Computed values

Formula  Symmetry  Functional  Result
MgCs$_{2}$GeTe$_{4}$  I$\bar{4}$2m  HSE06  calculated minimum direct energy gap 1.94 eV; calculated band gap including spin-orbit coupling 1.34 eV; calculated minimum vertical band gap in the presence of SOC 1.91 eV
ilvaite (CaFe$_{3}$Si$_{2}$O$_{9}$H)  Pnma  HSE06  calculated minimum direct energy gap 1.60 eV
ThPb$_{3}$Na$_{2}$S$_{6}$  C2/m  HSE06  calculated minimum direct energy gap 2.66 eV; calculated band gap including spin-orbit coupling 2.27 eV; calculated minimum vertical band gap in the presence of SOC 2.27 eV
MnCaPH  P4/nmm  r2SCAN  calculated minimum direct energy gap 0.95 eV
NbSbO$_{5}$  C2/c  HSE06  calculated minimum direct energy gap 4.22 eV; calculated band gap including spin-orbit coupling 3.83 eV; calculated minimum vertical band gap in the presence of SOC 4.22 eV
RuBaSbO$_{6}$  P312  HSE06  calculated minimum direct energy gap 2.57 eV
C$_{9}$H$_{15}$NO  P2$_{1}$  HSE06  calculated minimum direct energy gap 6.45 eV; calculated band gap including spin-orbit coupling 6.41 eV
Tl2Mn3O8  C2/m  HSE06  calculated minimum direct energy gap 0.82 eV
Cu$_{3}$Na$_{2}$Ge$_{4}$O$_{12}$  P$\bar{1}$  HSE06  calculated minimum direct energy gap 3.92 eV
SnPdS$_{4}$  C2/m  HSE06  calculated minimum direct energy gap 1.68 eV; calculated band gap including spin-orbit coupling 1.13 eV; calculated minimum vertical band gap in the presence of SOC 1.68 eV
TiV2Se4  C2/m  HSE06  calculated minimum direct energy gap 0.69 eV
AlInSe$_{2}$  C2/c  r²SCAN+rVV10  calculated minimum direct energy gap 0.73 eV
RbSrScCl6  P-31c  HSE06  calculated minimum direct energy gap 5.89 eV; calculated band gap including spin-orbit coupling 5.88 eV
PaGaF$_{6}$  Fm$\bar{3}$m  HSE06  calculated minimum direct energy gap 3.80 eV; calculated band gap including spin-orbit coupling 3.72 eV; calculated minimum vertical band gap in the presence of SOC 3.72 eV
Fe$_{4}$CaRaO$_{8}$  P$\bar{3}$1m  HSE06  calculated minimum direct energy gap 4.70 eV; calculated band gap including spin-orbit coupling 4.67 eV
Cu$_{3}$SrLi$_{4}$F$_{12}$  Im$\bar{3}$  r2SCAN  calculated minimum direct energy gap 2.40 eV
AuRb$_{3}$H$_{4}$  Pmmn  HSE06  calculated minimum direct energy gap 2.89 eV; calculated band gap including spin-orbit coupling 2.80 eV; calculated minimum vertical band gap in the presence of SOC 2.86 eV
C3H5F5O2S  P21/c  HSE06  calculated minimum direct energy gap 6.44 eV; calculated band gap including spin-orbit coupling 6.43 eV
TaBaLiS$_{4}$  P2$_{1}$/m  r²SCAN+rVV10  calculated minimum direct energy gap 2.59 eV; calculated band gap including spin-orbit coupling 2.44 eV
Bi$_{2}$V$_{3}$P$_{6}$O$_{24}$  P1  HSE06  calculated minimum direct energy gap 1.98 eV; calculated band gap including spin-orbit coupling 1.97 eV
In$_{3}$SbTe$_{6}$  P2$_{1}$/m  HSE06  calculated minimum direct energy gap 0.58 eV; calculated band gap including spin-orbit coupling 0.35 eV; calculated minimum vertical band gap in the presence of SOC 0.47 eV
VLaRbS$_{4}$  P$\bar{1}$  r²SCAN+rVV10  calculated minimum direct energy gap 0.34 eV
MoCrO$_{4}$  I4$_{1}$md  HSE06  calculated minimum direct energy gap 1.84 eV
RbCsGeTeS$_{2}$  C2/m  HSE06  calculated minimum direct energy gap 2.67 eV; calculated band gap including spin-orbit coupling 2.49 eV; calculated minimum vertical band gap in the presence of SOC 2.54 eV
Al$_{4}$AgSe$_{7}$  Pmn2$_{1}$  HSE06  calculated minimum direct energy gap 0.36 eV
Li3Ca2PaS6  C2/m  HSE06  calculated minimum direct energy gap 3.40 eV; calculated band gap including spin-orbit coupling 3.33 eV; calculated minimum vertical band gap in the presence of SOC 3.34 eV
ZrGaLaO$_{5}$  C2/c  HSE06  calculated minimum direct energy gap 5.93 eV; calculated band gap including spin-orbit coupling 5.87 eV
CuNa$_{4}$KO$_{2}$S  P4/mmm  r2SCAN  calculated minimum direct energy gap 2.09 eV
CsMg2Hg2As3  P-4m2  HSE06  calculated minimum direct energy gap 0.89 eV; calculated band gap including spin-orbit coupling 0.81 eV; calculated minimum vertical band gap in the presence of SOC 0.81 eV
Fe$_{2}$AgSr$_{2}$N$_{3}$  C2/c  HSE06  calculated minimum direct energy gap 1.46 eV
Rb3USb3Se8  R-3m  HSE06  calculated minimum direct energy gap 1.61 eV
V$_{2}$OF$_{5}$  Pc  HSE06  calculated minimum direct energy gap 2.84 eV